DFT results

Q: What does HSE12s give for orthorhombic intermetallic V3Li (space group Cmmm, no. 65)?
A: The atomic volume is 13.7 A^3/atom.

Task: estimate the PET-OMat-S (machine-learned potential) result for RuAl7 (space group P4/mmm).
Answer: modulus of rigidity (Hill average) 29.18 GPa, VRH Young's modulus 79.93 GPa, C11 164.9 GPa, C12 87.87 GPa, C13 63.02 GPa and C33 164.7 GPa

Q: What does r²SCAN+D3(BJ)+SOC give for monoclinic intermetallic CuAu3Ag8 (space group C2/m, no. 12)?
A: The formation energy from the elements is -0.02 eV/atom.

Task: estimate the r2SCAN result for orthorhombic ordered Ba0.5Ca1.5SnBi (space group Fmmm, no. 69).
Answer: crystallographic density Dx 5.962 g cm⁻³, average nearest-neighbour interatomic distance 3.489 Å, a-axis length 9.201 Å, b-axis length 10.49 Å, c-axis length 10.54 Å and average bond length from Ca to its 12 closest atoms 3.568 Å

Q: What does r2SCAN give for tetragonal Mg4Zn3O7 (magnesium zinc oxide) (space group I4/mmm, no. 139)?
A: The atomic volume is 9.5 A^3/atom.

Q: What does GFN1-xTB (tight binding) give for orthorhombic MoS3 (molybdenum sulfide) (space group Imma, no. 74)?
A: The theoretical band gap Eg is 0.00 eV.

Task: estimate the r²SCAN+D3(BJ) result for rhombohedral Na2RbRhCl6 (sodium rubidium rhodium chloride) (space group R3, no. 146).
Answer: formation energy from the elements -1.64 eV/atom

Q: What does rVV10 give for ZrSn2S3Se3 (space group P3m1) (+1% biaxial strain in the (0001) plane, other dimensions held)?
A: The lowest Γ-point phonon frequency excluding acoustic modes (imaginary reported as negative) is 19.13 cm⁻¹.

Task: estimate the HSE06 result for tetragonal Sr2Ag2SeTeF2 (space group P4mm, no. 99).
Answer: theoretical lowest direct bandgap 1.908 eV

Q: What does PBEsol give for rhombohedral ordered MgSe0.75Te0.25 (space group R3m, no. 160)?
A: The bulk modulus B0 is 44 GPa.

Task: estimate the r²SCAN+D3(BJ) result for AuS2Cl (space group C2221) (on the lattice of AuS2Br).
Answer: theoretical band gap Eg 1.29 eV

Q: What does LDA give for trigonal AlSiCN (space group P3m1, no. 156) ((0001)-plane biaxial strain: +2.4%)?
A: The total energy per atom referenced to zero strain is 19.05 meV/atom and the half-trace of the in-plane stress tensor (compression negative) is 11.95 GPa.

Q: What does HSE06+BSE give for orthorhombic SrMg3O4 (strontium magnesium oxide) (space group Cmmm, no. 65) (at the lattice parameters of CaMg3O4)?
A: The BSE refractive index at 589 nm is 1.873.

Task: estimate the LDA result for trigonal ordered In0.375Ga0.625P (space group P3m1, no. 156).
Answer: electron effective mass m* 0.15 m0

Q: What does WC give for orthorhombic ordered Sn0.25Si0.25Ge0.5 (space group Pmm2, no. 25) (at 1.5 GPa)?
A: The theoretical band gap Eg is 0.00 eV.

Task: estimate the HSE06 result for CoSiO3 (space group Pmma).
Answer: theoretical band gap Eg 3.63 eV

Q: What does B3LYP give for orthorhombic Mg3Se2Te (space group Imm2, no. 44)?
A: The theoretical band gap Eg is 3.26 eV.

Q: What does HSE06 give for cubic MgY3N (magnesium yttrium nitride) (space group Pm-3m, no. 221) (remark: doubtful: it includes the strain energy of another functional's geometry)?
A: The formation energy from the elements is -0.82 eV/atom.

Task: estimate the PBEsol result for tetragonal HfCuSi2 (hafnium copper silicide) (space group P4/nmm, no. 129).
Answer: atomic volume 14.8 A^3/atom

Q: What does HSE06 give for monoclinic Sn4PbGeSi2 (space group Cm, no. 8)?
A: The formation energy from the elements is 0.18 eV/atom.

Task: estimate the r2SCAN result for trigonal Sn3Ge4C (space group P3m1, no. 156) (uniaxial strain ∥ [0001]: +1%) (remark: without LO-TO splitting).
Answer: highest Γ-point phonon frequency 562 cm⁻¹

Task: estimate the r2SCAN result for rhombohedral CdGaSbSe (space group R3m, no. 160) ((0001)-plane biaxial strain: -3%).
Answer: theoretical lowest direct bandgap 0.453 eV

Q: What does r²SCAN+D3(BJ)-ATM give for Cd3Zn3S2Se4 (space group P3m1)?
A: The electron effective mass m* is 0.13 m0.

Q: What does HSE06 give for monoclinic intermetallic Ta4NiIr7 (space group C2/m, no. 12)?
A: The density of states within about 0.4 eV of the Fermi energy is 0.373 states/eV per atom.